Simulation summary

At the MACE-MPA-0 (machine-learned potential) level, CoNiCuSn (P21/m) (-0.75% uniaxial strain along [001]) shows a cell volume per atom of 13.3 Å3/atom. At the RPBE level, AgHgO (F-43m) shows a density of electronic states g(E) within roughly 0.2 eV on either side of the Fermi level of 0.264 states/eV per atom and a Fermi-surface average of vF of 6.380 10⁵ m/s.